DFT results

Calculations on molybdenum incorporated on the zirconium sublattice in monoclinic ZrO$_{2}$ (charge 0, spin 1, about C1 symmetry, nucleus: Zr with 7 O at 2.06 to 2.26 Å, 3.45 Å from the atom with the most spin) with r2SCAN on HSE06 geometries (remark: hardly checked against measurements for such a metal; the isotropic part is numerically unsure by about 3 MHz; the isotropic part lacks core polarization; in a test radical the isotropic part was over 25% off the all-electron value) yield an a$_{iso}$(⁹¹Zr) of -4.24 MHz.